Calculated properties

RPBE run on hafnium monosilicide, (101̄0)-oriented film, thickness ≈ 13 Å, Pt substituted for the outermost Si finished: density of states within about 0.2 eV of the Fermi level = 0.521 states/eV per atom
GGA-PBEsol run on TaNbC₂ (P4/mmm) finished: density of states within about 0.2 eV of the Fermi level = 0.335 states/eV per atom, mean Fermi velocity = 8.660 10⁵ m/s
GGA-PBE run on SbVSe4 (P2/m) finished: density of states within about 0.2 eV of the Fermi level = 0.610 states/eV per atom, spin polarisation near the Fermi level = 43.51 %, largest spin moment on one atom = 0.902 μB
revPBE run on NiAs-type chromium monotelluride, (101̄0) facet, 10.5 Å slab finished: density of states within about 0.2 eV of the Fermi level = 0.508 states/eV per atom, spin polarisation near the Fermi level = 31.95 %, largest spin moment on one atom = 4.017 μB
r2SCAN meta-GGA run on YAlSi (Cmcm) finished: density of states within about 0.2 eV of the Fermi level = 0.256 states/eV per atom
r2SCAN meta-GGA run on Zr₂Ti₂NbN₅ (Immm), (010) facet, 4.4 Å slab finished: density of states within about 0.2 eV of the Fermi level = 0.570 states/eV per atom
PBE+SOC run on fcc ruthenium, (001) facet, 9.4 Å slab finished: density of states within about 0.2 eV of the Fermi level = 1.447 states/eV per atom
GGA-PBE run on Ta2MoSi6 (C222) finished: density of states within about 0.2 eV of the Fermi level = 0.308 states/eV per atom
GGA-PBE run on Fe₂SeTe (P6̄m2), (112̄0) facet, 6.0 Å slab finished: density of states within about 0.2 eV of the Fermi level = 0.863 states/eV per atom, spin polarisation near the Fermi level = -19.27 %, largest spin moment on one atom = 2.414 μB
GGA-PBE run on TiSnS₄ (C2/m), 2D form, 2 monolayers (remark: doubtful) finished: density of states within about 0.2 eV of the Fermi level = 0.147 states/eV per atom
r2SCAN meta-GGA run on TiMoGe₂Si₂ (F222), (110) facet, 8.4 Å slab finished: density of states within about 0.2 eV of the Fermi level = 0.513 states/eV per atom
revPBE run on NiAl₄ (I4/m), (001) facet, 5.8 Å slab (remark: doubtful) finished: density of states within about 0.2 eV of the Fermi level = 0.484 states/eV per atom
GGA-PBE run on copper, (111)-oriented film, thickness ≈ 10 Å, Ni substituted for the outermost Cu finished: density of states within about 0.2 eV of the Fermi level = 1.003 states/eV per atom, spin polarisation near the Fermi level = -56.22 %, largest spin moment on one atom = 0.411 μB
PW91 run on TiPdSi₂ (P2₁/m), (010) facet, 3.5 Å slab finished: density of states within about 0.2 eV of the Fermi level = 0.763 states/eV per atom
optB88-vdW run on TiMo, (010)-oriented film, ~12 Å thick ({110} of the parent cubic lattice) finished: density of states within about 0.2 eV of the Fermi level = 1.223 states/eV per atom
GGA-PBE run on HfZrSiGe (Pmn21), (100) surface, 3.8 Å film finished: density of states within about 0.2 eV of the Fermi level = 0.633 states/eV per atom
GGA-PBEsol run on WMoSi₄ (Cmmm), (100) facet, 6.8 Å slab finished: density of states within about 0.2 eV of the Fermi level = 0.668 states/eV per atom
PW91 run on L12 Ni₃Fe (Pm3̄m) finished: density of states within about 0.2 eV of the Fermi level = 0.748 states/eV per atom, spin polarisation near the Fermi level = -58.69 %, largest spin moment on one atom = 2.835 μB; vs measured: ordered moment = 2.97 μB (Cu3Au type, for Fe, ordered, neutron diffraction)
GGA-PBEsol run on L21 Ni₂MnIn, (110) facet, 8.4 Å slab finished: density of states within about 0.2 eV of the Fermi level = 0.680 states/eV per atom, spin polarisation near the Fermi level = -18.20 %, largest spin moment on one atom = 3.616 μB
GGA-PBEsol run on Pt₂GeSi, (100)-oriented film, thickness ≈ 10 Å, indexed as {110} in the underlying tetragonal cell, Sn substituted for the outermost Ge finished: density of states within about 0.2 eV of the Fermi level = 0.247 states/eV per atom
GGA-PBEsol run on Hf₂ReZn (Fm3̄m), (110) facet, 4.6 Å slab finished: density of states within about 0.2 eV of the Fermi level = 1.011 states/eV per atom
DFT-LDA run on Heusler TiCo₂Sn (Fm3̄m), (110) facet, 4.3 Å slab finished: density of states within about 0.2 eV of the Fermi level = 0.979 states/eV per atom, largest spin moment on one atom = 0.000 μB
vdW-DF-C09 run on Zr2SSe2Te (Pm), sheet, 2 layers (remark: doubtful) finished: density of states within about 0.2 eV of the Fermi level = 0.123 states/eV per atom
r2SCAN meta-GGA run on Hf₂CN (P3̄m1), (101̄0) facet, 5.5 Å slab finished: density of states within about 0.2 eV of the Fermi level = 0.689 states/eV per atom